First-principles data

Q: What does LDA on r²SCAN+rVV10 geometries give for (0001)-oriented wurtzite Al0.67Sc0.33N between shorted (111)-oriented platinum electrodes (8 cation planes thick, ordered alloy with zigzag chains of the rarer cation, fcc Pt strained to fit the film, abrupt single-domain model, with Mo in place of the metal of the electrode's first plane at its top interface) (remark: not checked against measurements; an electrode reconstructed; such voltages were far off in lab checks, mostly with the wrong sign)?
A: The built-in voltage Vbi (top minus bottom electron barrier, D = 0) is -0.79 V.

Task: estimate the TASK on r²SCAN+rVV10 geometries result for a shorted capacitor of polar (Pca21) Hf0.5Zr0.5O2 (001) between RuAl(110) electrodes (8 cation planes thick, ordered alloy, CsCl-type RuAl strained to fit the film, abrupt single-domain model, polarization counted from cubic fluorite, with 1/2 O removed for each outermost cation at its top interface) (remark: not checked against measurements; such voltages were far off in lab checks, mostly with the wrong sign).
Answer: built-in voltage Vbi (top minus bottom electron barrier, D = 0) -0.20 V

Q: What does PBEsol on r²SCAN+rVV10 geometries give for a shorted capacitor of wurtzite Al0.67Sc0.33N (0001) on Mo(110) and under W(110) (8 cation planes thick, ordered alloy with zigzag chains of the rarer cation, bcc Mo and bcc W strained to fit the film, abrupt single-domain model) (remark: not checked against measurements; such voltages were far off in lab checks, mostly with the wrong sign)?
A: The built-in voltage Vbi (top minus bottom electron barrier, D = 0) is -0.02 V.

Q: What does TASK on r²SCAN+rVV10 geometries give for a shorted capacitor of polar (Pca21) Hf0.5Zr0.5O2 (001) on Ti-ended TiN(111) and under Pd(111) (8 cation planes thick, ordered alloy, rock-salt TiN and fcc Pd strained to fit the film, abrupt single-domain model, polarization counted from cubic fluorite) (remark: not checked against measurements; the top electrode is strained by up to 5.4%; such voltages were far off in lab checks, mostly with the wrong sign)?
A: The built-in voltage Vbi (top minus bottom electron barrier, D = 0) is 2.04 V.

Task: estimate the TASK on r²SCAN+rVV10 geometries result for a shorted FeCAP made of (001)-oriented Pca21 ZrO2 and Mo(110) electrodes (8 cation planes thick, bcc Mo strained to fit the film, abrupt single-domain model, polarization counted from cubic fluorite, with 1/2 O removed and 1/2 N added for each outermost cation at its top interface) (remark: not checked against measurements; such voltages were far off in lab checks, mostly with the wrong sign).
Answer: built-in voltage Vbi (top minus bottom electron barrier, D = 0) -0.51 V

Q: What does PBEsol on r²SCAN+rVV10 geometries give for a wurtzite-phase Al0.67Sc0.33N (0001) layer between two grounded Ru (0001) contacts (8 cation planes thick, ordered alloy with zigzag chains of the rarer cation, hcp Ru strained to fit the film, abrupt single-domain model, with 1 N added for each outermost cation at its top interface) (remark: not checked against measurements; such voltages were far off in lab checks, mostly with the wrong sign)?
A: The built-in voltage Vbi (top minus bottom electron barrier, D = 0) is 0.60 V.

Task: estimate the r²SCAN+rVV10 result for a shorted FeCAP made of (001)-oriented Pca21 Hf0.5Zr0.5O2 and Mo(110) electrodes (8 cation planes thick, ordered alloy, bcc Mo strained to fit the film, abrupt single-domain model, polarization counted from cubic fluorite, with Ta in place of all the outermost cations and 1/2 O added for each outermost cation at its top interface) (remark: not checked against measurements; such voltages were far off in lab checks, mostly with the wrong sign).
Answer: built-in voltage Vbi (top minus bottom electron barrier, D = 0) 0.23 V

Q: What does r²SCAN+rVV10 give for a shorted FeCAP made of (001)-oriented Pca21 Hf0.5Zr0.5O2 and W(110) electrodes (thickness 8 cation planes, ordered alloy, bcc W electrodes strained onto the film, abrupt single-domain, P with respect to cubic fluorite, top interface with its first electrode layer replaced by Ru) (remark: not checked against measurements; an electrode reconstructed; such voltages were far off in lab checks, mostly with the wrong sign)?
A: The built-in voltage Vbi (top minus bottom electron barrier, D = 0) is 0.35 V.

Q: What does TASK on r²SCAN+rVV10 geometries give for a shorted capacitor of polar (Pca21) Hf0.5Zr0.5O2 (111) between Ir(111) electrodes (6 cation planes thick, ordered alloy, fcc Ir strained to fit the film, abrupt single-domain model, polarization counted from cubic fluorite, with 1/2 O removed and 1/2 N added for each outermost cation at its top interface) (remark: not checked against measurements; such voltages were far off in lab checks, mostly with the wrong sign)?
A: The built-in voltage Vbi (top minus bottom electron barrier, D = 0) is -0.38 V.

Q: What does RPBE on r²SCAN+rVV10 geometries give for a shorted FeCAP made of (001)-oriented Pca21 HfO2 and Mo(110) electrodes (8 cation planes thick, bcc Mo strained to fit the film, abrupt single-domain model, polarization counted from cubic fluorite, with 1/2 H added for each outermost cation at its top interface) (remark: not checked against measurements; such voltages were far off in lab checks, mostly with the wrong sign)?
A: The built-in voltage Vbi (top minus bottom electron barrier, D = 0) is -0.10 V.

Task: estimate the r²SCAN+rVV10 result for a ferroelectric Pca2_1 Hf0.5Zr0.5O2(001) film sandwiched between O-terminated IrO2(100) electrodes under short-circuit conditions (8 cation planes thick, ordered alloy, rutile IrO2 strained to fit the film, abrupt single-domain model, polarization counted from cubic fluorite, with 1/2 O removed for each outermost cation at its top interface) (remark: not checked against measurements; an electrode reconstructed; such voltages were far off in lab checks, mostly with the wrong sign).
Answer: built-in voltage Vbi (top minus bottom electron barrier, D = 0) -0.78 V

Q: What does LDA on r²SCAN+rVV10 geometries give for a shorted FeCAP made of (111)-oriented Pca21 Hf0.5Zr0.5O2 and Ru(0001) electrodes (6 cation planes thick, ordered alloy, hcp Ru strained to fit the film, abrupt single-domain model, polarization counted from cubic fluorite, with In in place of all the outermost cations and 1/2 O removed for each outermost cation at its top interface) (remark: not checked against measurements; such voltages were far off in lab checks, mostly with the wrong sign)?
A: The built-in voltage Vbi (top minus bottom electron barrier, D = 0) is 0.76 V.